Computed values

With PBEsol+DMFT, we obtain for MnHgC4N4Se4 (P1) a largest paramagnetic-state d-shell local moment at long times of 4.708 μB and a largest instantaneous d-shell magnetic moment of 4.740 μB.

Calculations on a neutral vacant ruthenium site (VRu) in La2Ru3Fe (R-3m) (24-atom host supercell) with PBEsol+DMFT yield a largest paramagnetic-state d-shell local moment at long times of 2.242 μB and a largest instantaneous d-shell magnetic moment of 2.604 μB.